First-principles data

We ran r2SCAN+rVV10 on SiH2I2 on suspended monolayer hexagonal BN (adsorbed as the whole molecule, 0.74 per square nanometre) and found that its shortest nonbonded distance from adsorbate I to surface B is 3.69 Å, its largest change in I-Si bond length on adsorption is 0.003 Å and its largest change in Si-H bond length on adsorption is 0.002 Å.